{"compound": "CuCo2FeS4", "space_group": "C2, monoclinic", "method": "DFT (r2SCAN)", "ρ [g/cc]": 4.25, "energy above the convex hull of competing phases [meV/atom]": 11, "atomisation energy per atom [eV/atom]": 4.24}
{"compound": "Ba3MnS5", "space_group": "P6_3/m, hexagonal", "method": "r2SCAN+rVV10", "V/N [Å^3/atom]": 25.1}
{"compound": "NaBaCd4", "space_group": "P6_3mc, hexagonal", "method": "DFT (r2SCAN)", "formation enthalpy [eV/atom]": -0.25}
{"compound": "AgSe2Br6", "space_group": "P-1, triclinic", "method": "r2SCAN+rVV10", "calculated bandgap [eV]": 0.10}
{"compound": "Ru2TeSe3", "space_group": "R-3", "method": "DFT (r2SCAN)", "V/N [Å^3/atom]": 19.0}
{"compound": "RbSi3As3", "space_group": "Pmn2_1, orthorhombic", "method": "DFT (r2SCAN)", "net magnetic moment μ [μB per atom]": 0.00}
{"compound": "Cs2LiCr(CN)6", "space_group": "Fm-3m, cubic", "method": "DFT (r2SCAN)", "net magnetic moment μ [μB per atom]": 0.00}
{"compound": "PtSnS", "space_group": "Pmn2_1, orthorhombic", "method": "DFT (PBE)", "ρ [g/cc]": 9.30, "atomisation energy per atom [eV/atom]": 4.47, "Fermi-level density of states [per eV per atom]": 0.02, "expt.": "PtSnS (orthorhombic): density 10.06 g/cm³ (X-ray density)"}